Crystal, Case, Functional, Remark, out-of-plane IR intensity per cell [km/mol]
α-cristobalite SiO2(101) with 4.9 single silanols per nm², "band of the Hf-N stretch of NH2 bonded to Hf (mixed with the motion of the slab's own bonds; one mode per cell) at the reacting site after the step O-HfCl3* + NH3 → O-HfCl2(NH2)* + HCl (earlier: HfCl4 binds at O-H and loses Cl as HCl), 1.6 nm² cell", rev-vdW-DF2, "not checked against measurements; the product may have lower forms; less sure, as it couples to atoms that were held", 5.9